Calculated properties

aluminum nitride, germanium at the aluminum position, charge -1, no free-carrier scattering, 1e20 defects/cm³
functional: r2SCAN + T-matrix and Boltzmann transport
remark: this method missed its lab check on dopants that give free carriers; the defect's scattering is probably a little low
mean phonon-defect scattering rate at 2 THz (force-constant perturbation only): 5.7 ns⁻¹
mean phonon-defect scattering rate at 3 THz (force-constant perturbation only): 110 ns⁻¹
mean phonon-defect scattering rate at 4 THz (force-constant perturbation only): 340 ns⁻¹
mean phonon-defect scattering rate at 6 THz (force-constant perturbation only): 82 ns⁻¹
mean phonon-defect scattering rate at 8 THz (force-constant perturbation only): 110 ns⁻¹
mean phonon-defect scattering rate at 12 THz (force-constant perturbation only): 120 ns⁻¹

gas-phase reaction [LiCl]2 → 2 LiCl
functional: r2SCAN-D4//PBE0-D3(BJ)
reaction enthalpy for dissociation at 298 K: 209.0 kJ mol⁻¹

CH₃C(CH₂)CH₂_ads → CH₃C(CH)CH₂_ads + H_ads on aluminum-terminated RuAl(100)
functional: harmonic transition-state theory on rev-vdW-DF2
remark: this method missed its lab check on barriers
log10 of the rate constant of the forward reaction in s⁻¹ at 200 °C: -0.9
log10 of the rate constant of the forward reaction in s⁻¹ at 300 °C: 1.6
log10 of the rate constant of the forward reaction in s⁻¹ at 400 °C: 3.3
300 °C reverse rate constant per site at unit coverages, log10(k/s⁻¹): 6.9

appearance of H⁺ from gaseous CHF₂CHF₂ under electron impact (co-products: CHF₂CF₂ + 2 e⁻), parent molecule: 1,1,2,2-tetrafluoroethane
functional: PBE0-D3(BJ)//ωB97X-D3(BJ)
thermochemical onset at 0 K: 17.82 eV

the gas-phase ion-pair formation e⁻ + FeCpH(CO)2 → FeCp(CO)2⁺ + H⁻ + e⁻
functional: PBE0-D3(BJ)//ωB97X-D3(BJ)
remark: not checked against measurements; the double hybrid and the other functionals disagree
thermochemical onset at 0 K: 8.89 eV

reaction MoH2Cp2* → MoHCp2* + H* on Mo(110) precovered with 1.1 (Cp) per nm², 1.75 nm² cell
functional: harmonic transition-state theory on r2SCAN+rVV10//rev-vdW-DF2
remark: the same calculation in rev-vdW-DF2 missed its lab check on clean surfaces' barriers; the barrier may be far too high, as the path may not begin at the reactant's lowest pose; only an estimate, as no saddle converged; may be too fast, as any rise to the separated fragments isn't counted
decadic logarithm of the reactive sticking coefficient at 300 °C in the absence of blocking by the layer: 0.0

cubic nickel monoaluminide (Pm3̄m), (5 5 1̄) free surface, unreconstructed, vicinal to (110), second lowest-energy edge termination in PBEsol at midway chemical potentials, whose least coordinated atom is Ni with 7 neighbours, with 0.5 fewer Al atoms per period than the crystal and its terraces would have
functional: LDA on rescaled PBEsol geometries
remark: not checked against measurements
surface energy σ (chemical potentials midway between the pure elements' limits): 2.13 J/m²

Al(N(CH3)2)I adsorbed on Al-terminated θ-CuAl2(001)
functional: RPBE//rev-vdW-DF2
remark: the same calculation in rev-vdW-DF2 missed its lab check
formation energy relative to Al(s), CH₄(g), NH₃(g), HI(g) and H₂(g): 0.13 eV

orthorhombic hafnium oxide (Pca2₁), yttrium at the hafnium position, net spin 1 μB at charge 0 and 0 μB at charge -1
functional: HSE06
remark: the same atoms are lower as another defect; from an extrapolated curve; such barriers missed their lab check, and real ones can be far lower
hole capture barrier E_b (classical, CCD, initial charge state q = -1): 0.05 eV
hole capture barrier from Marcus theory (initial charge state -1): 0.07 eV

C6* ring-to-chain transformation on the (211) surface of rhodium, chain-C6: a chain of bare carbon atoms, ring-C6: a ring of bare carbon atoms
functional: RPBE//rev-vdW-DF2
reaction barrier measured from the adsorbed reactant: 0.67 eV

In-Ga-Zn oxide (amorphous, 5:1:6 metal atomic ratio), In atom (bonded to 5 O and 1 H; to 6 O without the defect; 2.08 Å from the defect) at an O vacancy holding one H (charge -1; as H on metal; the missing O was bonded to 3 In; nearest metals In at 1.9 Å, In at 2.2 Å, In at 2.4 Å, In at 2.5 Å and Ga at 3.6 Å)
functional: HSE06 on r2SCAN geometries
remark: such values missed their lab check, which had only other elements; a learned potential made the glass; it may ionize in a larger cell; metals trap two of the electrons, and in HSE06 such forms are almost never as stable as charge +1; includes a lasting rearrangement of the glass
¹¹⁵In nuclear quadrupole coupling constant (C_Q): 260 MHz

gas-phase dissociative electron attachment e⁻ + ZnCpCl → ZnCl⁻ + Cp
functional: r2SCAN-D4//ωB97X-D3(BJ)
remark: not checked against measurements
thermochemical onset at 0 K: 0.70 eV